Crystal; System; Functional; Remark; d(Si–H) [Å]; d_min(Si–Si) [Å]; Longest Si–Si bond length [Å]; Si–O bond length to the adsorbate [Å]
Si(100)-(2×1), with one H on each dimer atom; "surface Si atom (bonded to H and 2 Si, and to O of the adsorbate; 0.1 Å above the adsorbate-free surface's top heavy atom) beside reacted CF3COOH (inserted into a surface Si-Si bond), coverage 0.85 per nm²"; r²SCAN+rVV10; other products may be lower; 1.49; 2.33; 2.37; 1.67